DFT results

Task: estimate the detailed balance with unit sticking on rev-vdW-DF2 result for cyclo[CH2CH2CH2CH2CH2] adsorbed on Mo(321) (remark: this method missed its lab check on binding energies).
Answer: log10 of the rate constant for desorption in s⁻¹ at 200 °C 10.2, log10 of the rate constant for desorption in s⁻¹ at 300 °C 11.3 and log10 of the rate constant for desorption in s⁻¹ at 400 °C 12.1